Calculated properties

Na2Sn(OH)6(0001) slab (R-3, rhombohedral), terminated by 3 H, with 3 O beneath, from the bulk band edges by hybrid DFT (HSE06) → electron affinity 1.07 eV
MgSnO3 (R3c), interstitial Mg, in the growth that favours it most by r2SCAN with HSE06 band edges (remark: further charges may be stable) → formation energy with Fermi level in mid gap 0.07 eV
Janus SnSeS (P3m1, trigonal), aluminum substituting for tin (Al_Sn) by hybrid DFT (HSE06) → transition level above valence band (+1/0) 0.50 eV, transition level below conduction band (+1/0) 1.12 eV, transition level above valence band (0/-1) 0.54 eV, transition level below conduction band (0/-1) 1.09 eV
GdFeO3-type BaZrS3, native sulfur interstitial (S_i) by hybrid DFT (HSE06) (remark: further charges may be stable) → transition level above valence band (+4/+2) 0.59 eV, transition level below conduction band (+4/+2) 1.22 eV, transition level above valence band (+2/0) 0.76 eV, transition level below conduction band (+2/0) 1.05 eV
8H-ZnS, native zinc interstitial (Zn_i) by r2SCAN with HSE06 band edges (remark: further charges may be stable) → transition level above valence band (+2/+1) 2.28 eV, transition level below conduction band (+2/+1) 1.11 eV, transition level above valence band (+1/0) 2.38 eV, transition level below conduction band (+1/0) 1.01 eV
zinc blende ZnSe (F-43m, cubic), titanium at an interstitial site (Ti_i), at the chemical potential limit most favorable to the defect by r2SCAN with HSE06 band edges (remark: further charges may be stable) → formation energy with Fermi level in mid gap 2.11 eV
Lu3B5O12 (Pmna, orthorhombic), nitrogen substituting for oxygen (N_O), at (x, y, z) = (0.25, 0.66, 0.25), Wyckoff 4g by r2SCAN with HSE06 band edges (remark: further charges may be stable) → unpaired electrons (charge 0) 1, unpaired electrons (charge -1) 0.00
BaAg (Pnma), (001) surface, ending in Ag over Ba by DFT (r2SCAN) → tensile surface stress averaged over directions 0.3 N/m